orthorhombic KCuTiTe$_{3}$ (space group Cmcm) by r2SCAN+rVV10 -> shear modulus 19 GPa, Young's modulus 48 GPa
orthorhombic HfMoAl (space group Amm2) by DFT (r2SCAN) -> shear modulus 72 GPa, Young's modulus 187 GPa